gaseous YOBr, name: bromooxoyttrium / ωB97M-V//ωB97X-D3(BJ) / E(cation, optimized) − E(cation, neutral geometry): -0.44 eV / anion relaxation energy (E<sub>relaxed</sub> − E<sub>neutral</sub> geometry): -0.10 eV
α-cristobalite SiO2(101) with 4.9 single silanols per nm², Hf atom (in C3H7Cl2HfO; bonded to O and 2 Cl, and to 2 O of the surface) of the adsorbed product of the step O-HfCl3* + iPrOH → O-HfCl2(OiPr)* + HCl (earlier: HfCl4 binds at O-H and loses Cl as HCl), coverage 0.61 per nm² / r2SCAN+rVV10 (remark: the product may have lower forms) / bond length d(Hf-O): 1.87 Å / minimum Hf–Cl bond length: 2.39 Å / length of the longest hafnium–chlorine bond: 2.40 Å / minimum Hf–O bond distance to the substrate: 1.93 Å / maximum bond length r<sub>max</sub>(Hf–O_surf): 2.41 Å / height h above the top non-H atom of the adsorbate-free slab: 1.3 Å
a free-standing (110) film of 4 cation layers cut from rutile (P42/mnm) GeO2, 2×1 cell, with 2 H2O taken up on each face per 36 Å² cell / one-shot HSE06 on r2SCAN+rVV10 orbitals and geometries (remark: not checked against measurements; sensitive to the arrangement of H) / ionization potential change ΔI compared with the bare slab (bulk valence band top to vacuum level, both faces averaged): -1.54 eV
gaseous LaBr2(NH2), name: amidodibromolanthanum / ωB97M-V without VV10//ωB97X-D3(BJ) (remark: not checked against measurements) / isotropic static electronic polarizability: 15.0 Å³